Q: What does r²SCAN give for a Ga atom (bonded to 4 O; 3.56 Å from the defect) at interstitial H (charge -1; as a hydroxyl; nearest metals Ga at 2.5 Å, In at 2.7 Å, Ga at 2.8 Å, In at 3.1 Å and Ga at 3.3 Å) in amorphous In-Ga-O with In:Ga = 1:1 (remark: such values missed their lab check; a learned potential made the glass; it may ionize in a larger cell; metals trap two of the electrons, and in HSE06 such forms are almost never as stable as charge +1; includes a lasting rearrangement of the glass; the sign means little, as η is near 1)?
A: The C_Q (e²qQ/h) of ⁷¹Ga is 6.8 MHz and the η_Q is 0.94.